[DFT (PBE)] YScAl2N4 (Cmmm) (remark: doubtful: the cell and its end members may not have kept one structure): energy of mixing from YSc3N4 and YAl3N4 in the Cmmm structure = 161.2 meV/atom